DFT results

crystal & symmetry & system & lab value & functional & computed E$_{gap}$ [eV] \\
\hline
Cd$_4$SSe$_2$Te & R3m, rhombohedral & -2% isotropic strain within the (10$\bar{1}$0) plane & - & HISS & 1.14 \\
AlInB$_2$N$_4$ & Pm, monoclinic & - & - & M05 & 4.41 \\
Ag$_2$SrCdCl$_6$ (silver strontium cadmium chloride) & R3, rhombohedral & - & - & HSE06 hybrid DFT & 3.76 \\
KRbAg2O4 & Amm2 & - & - & TASK & 1.56 \\
Bi2O2Se & I4/mmm & +3% shear strain between [001] and [110] & - & PBE0 & 1.79 \\
Sr$_2$PtO$_4$ (strontium platinum oxide) & Cmmm, orthorhombic & - & - & PBE0-1/3 & 4.23 \\
hcp Ti & - & -0.5% [11$\bar{2}$0] uniaxial strain & unstrained Ti (P63/mmc): band gap = 0 eV (a metal, no gap) & HSE06 hybrid DFT & 0.00 \\
Zn-Co-Al compound ZnCo$_3$Al$_2$ & P4/mmm, tetragonal & - & - & HSE06 hybrid DFT & 0.00 \\
Ba$_3$SiSeS$_3$O & R3m, rhombohedral & - & - & HSE06 hybrid DFT & 3.77 \\
Ta$_2$ScLaO$_8$ & C2, No. 5 & ε$_{biax}$ = -2% in the (100) plane & - & r2SCAN meta-GGA & 4.20 \\
GeSi$_{10}$C & P3m1, trigonal & - & - & HSE06 hybrid DFT & 0.00 \\
Ag$_2$BeGeTe$_3$Se & P1, triclinic & +3% isotropic strain within the (001) plane & - & DFT (PBEsol) & 0.29 \\
Zr-Co compound Zr$_3$Co & Cmcm, orthorhombic & applied [010]–[001] shear of +1.5% & - & r²SCAN+SOC & 0.00 \\
Ag4InGaO8 & I-4 & - & - & DFT-LDA & 0.00 \\
B$_2$S$_3$ & Cmc2$_1$, orthorhombic & +0.5% [100] uniaxial strain & unstrained B2S3 (phase not stated): band gap = 3.7 eV & DFT (PBEsol) & 1.84 \\
Sr2HfO4 & Pbam & -1.5% biaxial strain in the (001) plane & - & vdW-DF3-opt1 & 3.44 \\
ZnPbP$_2$ (zinc lead phosphide) & P$\bar{4}$m2, tetragonal & lattice fixed to that of ZnSnP$_2$ & - & HSE06 hybrid DFT & 0.38 \\
Sc$_3$CoAl$_3$Si$_2$ (scandium cobalt aluminum silicide) & P$\bar{6}$2m, hexagonal & - & - & PBEsol+DMFT & 0.00 \\
Hf-Zr-Cu compound HfZr$_2$Cu & P4/mmm, tetragonal & lattice fixed to that of HfZr$_2$Ag & - & HSE06 hybrid DFT & 0.00 \\
WFr$_2$OCl$_5$ & I4mm, tetragonal & (001) plane strained biaxially by +3%, remaining dimensions unchanged & - & HSE06 hybrid DFT & 0.00 \\
InNbF$_6$ (indium niobium fluoride) & Fm$\bar{3}$m, cubic & - & - & HSE06 hybrid DFT & 4.23 \\
ZnInTlSiTe$_4$ & I222, orthorhombic & - & - & HSE06 hybrid DFT & 0.58 \\
Al$_2$SnO$_5$ (aluminum tin oxide) & Cmcm, orthorhombic & lattice fixed to that of Al$_2$TiO$_5$ & - & HLE17 & 4.43 \\
WAs$_2$ (tungsten arsenide) & C2/m, monoclinic & -1.2% isotropic strain within the (010) plane & - & DFT (PBEsol) & 0.00 \\